DFT results

With optB88-vdW on rev-vdW-DF2 geometries, we obtain for an ordered monolayer of the amine C10H6F17N (R-NH2 → RNH2*, R = 1H,1H,2H,2H-perfluorodecyl) on bare Ta(110) (3.72 molecules per nm², 2 per cell) (remark: not checked against measurements; noisy by about 0.05 eV) a work function of the bare surface of 4.99 eV.
Calculations on an ordered monolayer of the phosphonic acid C18H39O3P (R-PO(OH)2 → RPO3H* + H*, R = octadecyl, H* on a surface anion) on unfunctionalized RuO2(110) (2.55 molecules per nm², 1 per cell) with rev-vdW-DF2 (remark: not checked against measurements; r2SCAN+rVV10's magnetism here may be an artefact) yield a work function of the bare surface of 5.68 eV.
Calculations on an ordered monolayer of the alcohol C18H38O (R-OH → RO* + ½ H2, R = octadecyl) on Al(111) (clean surface) (3.63 molecules per nm², 1 per cell) with rev-vdW-DF2 (remark: not checked against measurements) yield a work function of the bare surface of 4.27 eV.
With optB88-vdW on rev-vdW-DF2 geometries, we obtain for an ordered monolayer of the amine C6H7N (R-NH2 → RNH2*, R = phenyl) on Ir(111) (clean surface) (4.49 molecules per nm², 2 per cell) (remark: not checked against measurements; noisy by about 0.05 eV) a work function of the bare surface of 5.77 eV.